According to r2SCAN, CoRh2Pt3 (P21/m) has an average volume of cobalt atoms by Bader partitioning of 10.0 Å3, an average volume of rhodium atoms by Bader partitioning of 13.8 Å3 and an average volume of platinum atoms by Bader partitioning of 16.0 Å3. According to r²SCAN+rVV10, Cs5Am2S4ICl8 (Immm) has an average volume of cesium atoms by Bader partitioning of 37.9 Å3, an average volume of americium atoms by Bader partitioning of 18.2 Å3, an average volume of sulfur atoms by Bader partitioning of 28.0 Å3, an average volume of iodine atoms by Bader partitioning of 60.7 Å3 and an average volume of chlorine atoms by Bader partitioning of 33.1 Å3. According to r2SCAN, Ag7Au2In2 (C2/m) has an average volume of silver atoms by Bader partitioning of 18.2 Å3, an average volume of gold atoms by Bader partitioning of 21.6 Å3 and an average volume of indium atoms by Bader partitioning of 18.9 Å3. According to r2SCAN, TbRuAsO (P4/nmm) has an average volume of terbium atoms by Bader partitioning of 14.9 Å3, an average volume of ruthenium atoms by Bader partitioning of 17.7 Å3, an average volume of arsenic atoms by Bader partitioning of 20.4 Å3 and an average volume of oxygen atoms by Bader partitioning of 12.6 Å3. According to r²SCAN+rVV10, Ba6IrS2I3 (C2/m) has an average volume of barium atoms by Bader partitioning of 29.8 Å3, an average volume of iridium atoms by Bader partitioning of 45.2 Å3, an average volume of sulfur atoms by Bader partitioning of 37.4 Å3 and an average volume of iodine atoms by Bader partitioning of 52.6 Å3. According to r2SCAN, Mn4CoZnN2 (P-6m2) has an average volume of manganese atoms by Bader partitioning of 10.3 Å3, an average volume of cobalt atoms by Bader partitioning of 14.4 Å3, an average volume of zinc atoms by Bader partitioning of 15.7 Å3 and an average volume of nitrogen atoms by Bader partitioning of 9.6 Å3. According to r2SCAN, MnPt3Al2 (Imma) has an average volume of manganese atoms by Bader partitioning of 10.6 Å3, an average volume of platinum atoms by Bader partitioning of 22.0 Å3 and an average volume of aluminum atoms by Bader partitioning of 5.0 Å3. At the r2SCAN level, ordered Rb0.5K1.5O3 (R-3c) shows an average volume of rubidium atoms by Bader partitioning of 26.7 Å3, an average volume of potassium atoms by Bader partitioning of 21.2 Å3 and an average volume of oxygen atoms by Bader partitioning of 17.8 Å3. At the r²SCAN+U level, Cu2Mg3(PO4)3 (C2/c) shows an average volume of copper atoms by Bader partitioning of 13.9 Å3, an average volume of magnesium atoms by Bader partitioning of 4.7 Å3, an average volume of phosphorus atoms by Bader partitioning of 2.7 Å3 and an average volume of oxygen atoms by Bader partitioning of 13.9 Å3. According to r²SCAN+rVV10, C12H18Au2CuN6 (P21) has an average volume of copper atoms by Bader partitioning of 11.2 Å3, an average volume of gold atoms by Bader partitioning of 28.5 Å3, an average volume of carbon atoms by Bader partitioning of 9.4 Å3, an average volume of nitrogen atoms by Bader partitioning of 16.9 Å3 and an average volume of hydrogen atoms by Bader partitioning of 6.2 Å3. According to r2SCAN, Y4GaSb (C2/c) has an average volume of yttrium atoms by Bader partitioning of 23.2 Å3, an average volume of gallium atoms by Bader partitioning of 34.1 Å3 and an average volume of antimony atoms by Bader partitioning of 44.5 Å3. At the r²SCAN+rVV10 level, Ba3Sb2 (P-3m1) shows an average volume of barium atoms by Bader partitioning of 32.6 Å3 and an average volume of antimony atoms by Bader partitioning of 61.0 Å3. At the r²SCAN+rVV10 level, Ca2AlO3Cl (P4/nmm) shows an average volume of calcium atoms by Bader partitioning of 11.6 Å3, an average volume of aluminum atoms by Bader partitioning of 3.3 Å3, an average volume of oxygen atoms by Bader partitioning of 13.6 Å3 and an average volume of chlorine atoms by Bader partitioning of 26.8 Å3. At the r2SCAN level, CoRh5 (Pmmm) shows an average volume of cobalt atoms by Bader partitioning of 10.4 Å3 and an average volume of rhodium atoms by Bader partitioning of 14.0 Å3. According to r2SCAN, La5Rh4Si10 (P4/mbm) has an average volume of lanthanum atoms by Bader partitioning of 20.6 Å3, an average volume of rhodium atoms by Bader partitioning of 20.2 Å3 and an average volume of silicon atoms by Bader partitioning of 18.9 Å3. According to r2SCAN, MgCdS2 (P3m1) has an average volume of magnesium atoms by Bader partitioning of 6.5 Å3, an average volume of cadmium atoms by Bader partitioning of 20.2 Å3 and an average volume of sulfur atoms by Bader partitioning of 34.7 Å3. According to r2SCAN, Sc4Ir3Zn (R-3m) has an average volume of scandium atoms by Bader partitioning of 10.0 Å3, an average volume of iridium atoms by Bader partitioning of 26.0 Å3 and an average volume of zinc atoms by Bader partitioning of 17.6 Å3. At the r2SCAN level, Nb2NiS5 (C2/m) shows an average volume of nickel atoms by Bader partitioning of 12.1 Å3, an average volume of niobium atoms by Bader partitioning of 12.3 Å3 and an average volume of sulfur atoms by Bader partitioning of 21.9 Å3. According to r2SCAN, BaBi2O6 (Fddd) has an average volume of barium atoms by Bader partitioning of 26.4 Å3, an average volume of bismuth atoms by Bader partitioning of 13.2 Å3 and an average volume of oxygen atoms by Bader partitioning of 17.1 Å3. At the r2SCAN level, Y11Ag4In9 (Cmmm) shows an average volume of yttrium atoms by Bader partitioning of 17.9 Å3, an average volume of silver atoms by Bader partitioning of 27.4 Å3 and an average volume of indium atoms by Bader partitioning of 33.4 Å3. According to r2SCAN, Er3NiAl3Ge2 (P-62m) has an average volume of erbium atoms by Bader partitioning of 16.1 Å3, an average volume of nickel atoms by Bader partitioning of 23.6 Å3, an average volume of aluminum atoms by Bader partitioning of 13.2 Å3 and an average volume of germanium atoms by Bader partitioning of 28.2 Å3. According to r2SCAN, Na2MgHfO4 (P2/m) has an average volume of sodium atoms by Bader partitioning of 7.8 Å3, an average volume of magnesium atoms by Bader partitioning of 4.8 Å3, an average volume of hafnium atoms by Bader partitioning of 9.9 Å3 and an average volume of oxygen atoms by Bader partitioning of 15.4 Å3. According to r2SCAN, full-Heusler Co2TiGe has an average volume of cobalt atoms by Bader partitioning of 12.5 Å3, an average volume of titanium atoms by Bader partitioning of 9.1 Å3 and an average volume of germanium atoms by Bader partitioning of 14.7 Å3. According to r2SCAN, MgTi3Zn6 (P21/m) has an average volume of magnesium atoms by Bader partitioning of 5.8 Å3, an average volume of titanium atoms by Bader partitioning of 12.2 Å3 and an average volume of zinc atoms by Bader partitioning of 18.5 Å3. At the r²SCAN+rVV10 level, C15H10BF2NO (P-1) shows an average volume of carbon atoms by Bader partitioning of 10.1 Å3, an average volume of hydrogen atoms by Bader partitioning of 6.0 Å3, an average volume of boron atoms by Bader partitioning of 1.1 Å3, an average volume of oxygen atoms by Bader partitioning of 14.8 Å3, an average volume of nitrogen atoms by Bader partitioning of 11.6 Å3 and an average volume of fluorine atoms by Bader partitioning of 15.9 Å3. According to r2SCAN, Na3La9O3(BO3)8 (P-62m) has an average volume of sodium atoms by Bader partitioning of 8.7 Å3, an average volume of lanthanum atoms by Bader partitioning of 17.9 Å3, an average volume of boron atoms by Bader partitioning of 1.6 Å3 and an average volume of oxygen atoms by Bader partitioning of 14.7 Å3. At the r²SCAN+U level, Eu2VO4 (C2/m) shows an average volume of europium atoms by Bader partitioning of 16.5 Å3, an average volume of vanadium atoms by Bader partitioning of 7.1 Å3 and an average volume of oxygen atoms by Bader partitioning of 12.6 Å3. According to r2SCAN, AlOF (P41212) has an average volume of aluminum atoms by Bader partitioning of 3.3 Å3, an average volume of oxygen atoms by Bader partitioning of 14.5 Å3 and an average volume of fluorine atoms by Bader partitioning of 12.5 Å3. At the r²SCAN+U level, Mn3GeO4 (Pmn21) shows an average volume of manganese atoms by Bader partitioning of 12.2 Å3, an average volume of germanium atoms by Bader partitioning of 17.2 Å3 and an average volume of oxygen atoms by Bader partitioning of 14.2 Å3. According to r2SCAN, Ag2Cr3NbS8 (P2221) has an average volume of silver atoms by Bader partitioning of 20.8 Å3, an average volume of chromium atoms by Bader partitioning of 10.0 Å3, an average volume of niobium atoms by Bader partitioning of 12.1 Å3 and an average volume of sulfur atoms by Bader partitioning of 23.3 Å3. According to r2SCAN, Sc2Zn3Al (P63/mmc) has an average volume of scandium atoms by Bader partitioning of 12.5 Å3, an average volume of zinc atoms by Bader partitioning of 20.0 Å3 and an average volume of aluminum atoms by Bader partitioning of 15.9 Å3. According to r²SCAN+rVV10, Cs2NaCmBr6 (Fm-3m) has an average volume of cesium atoms by Bader partitioning of 41.7 Å3, an average volume of sodium atoms by Bader partitioning of 8.8 Å3, an average Bader volume of Cm of 19.5 Å3 and an average volume of bromine atoms by Bader partitioning of 41.6 Å3.